First-principles data

We ran transition-state theory on HSE06-D3(BJ)//r2SCAN+rVV10 with a CCSD(T) cluster correction on the reaction O-H* + AlH3(NEtMe2) → O-AlH2(NEtMe2)* + H2 (first ligand exchange) on SiO₂(101) (α-cristobalite, 4.9 single silanols/nm²) (periodic cell with a 1.63 nm² cross section) (remark: r2SCAN+rVV10 missed its lab check on barriers) and found that its log10 of the rate constant (s⁻¹) for reaction from the adsorbed state at 100 °C is 4.7, its log10 of the rate constant (s⁻¹) for reaction from the adsorbed state at 200 °C is 6.3, its log10 of the rate constant (s⁻¹) for reaction from the adsorbed state at 300 °C is 7.3 and its log10 of the rate constant (s⁻¹) for reaction from the adsorbed state at 400 °C is 8.0.